First-principles data

BaSrCaB2O6 (Cm, No. 8) was studied in HSE, where its computed Eg equals 5.62 eV.
Within HISS, TiMoGeC3 (P3m1) is found to have a V/N of 12.3 Å³ per atom.
Within r²SCAN, Sr4PBiO (I4mm, No. 107) is found to have a me* of 0.27 m_e.
Cu2PS4 (I-42m, No. 121) was studied in WC, where its near-Fermi-level density of states (DOS, window half-width ≈ 0.2 eV) equals 0.843 states/eV per atom.
CaMg2VO4 (Cmmm, No. 65) was studied in HISS (remark: not the ground state), where its maximum zone-centre phonon frequency ω_max of the modelled cell equals 613.7 cm⁻¹, its largest single-site spin moment (m_max) equals 2.416 Bohr magnetons and its alloy formation enthalpy from the Cmmm parent compounds Mg3VO4 and Ca3VO4 equals 76.62 meV atom⁻¹.
Ti4TaCo3 (P4/mmm) (-0.8% uniaxial strain along [110]) was studied in r²SCAN+rVV10, where its near-Fermi-level density of states (DOS, window half-width ≈ 0.2 eV) equals 0.988 states/eV per atom, its total energy per atom referenced to zero strain equals 0.483 meV atom⁻¹ and its applied uniaxial stress (σ > 0 for tension) equals -1.139 GPa.
Within GGA-PBEsol, ZrPdSi2 (R-3m, No. 166) is found to have a bulk modulus B0 of 153 GPa.
BaCd4La (F-43m, No. 216) was studied in PET-OMat-S (machine-learned potential), where its V/N equals 28.6 Å³ per atom.
Within r²SCAN+rVV10, ordered In0.25Ga0.5Al0.25Sb (Cm, No. 8) (remark: doubtful: it includes the strain energy of another functional's geometry) is found to have an enthalpy of formation of -0.19 eV atom⁻¹.
GaAl2Sb3 (P3m1, No. 156) was studied in GW (G₀W₀@PBE), where its computed Eg^dir equals 0.972 eV.
sulfur dioxide (P2_1, No. 4) was studied in CHGNet 0.3.0+D3(BJ) (machine-learned potential), where its frequency of the lowest Γ-point optical mode (negative values denote imaginary frequencies) equals 58.04 cm⁻¹.
Within PET-MAD-S 1.6 (machine-learned potential), ordered Cd0.25Hg0.75Se0.75Te0.25 (R3m, No. 160) is found to have a frequency of the lowest Γ-point optical mode (negative values denote imaginary frequencies) of 12.57 cm⁻¹.
Within vdW-DF-C09, SrLaIr4Ge4 (Cmmm, No. 65) is found to have an enthalpy of formation of -0.68 eV atom⁻¹.
Within GGA-PBEsol, AgBiO2 (R-3m, No. 166) is found to have a frequency of the lowest Γ-point optical mode (negative values denote imaginary frequencies) of 44.96 cm⁻¹, a one-third of the trace of the high-frequency dielectric tensor of 6.692, a static refractive index n(0) averaged over directions of 2.587 and a linear birefringence (e-ray index minus o-ray index) of -0.300.
CdBe3Te4 (R3m, No. 160) was studied in AM05, where its V/N equals 25.0 Å³ per atom.
Within DFT-LDA, ordered Zn0.5Hg0.5Se0.5S0.25Te0.25 (Pm, No. 6) is found to have a maximum zone-centre phonon frequency ω_max of the modelled cell of 265.2 cm⁻¹.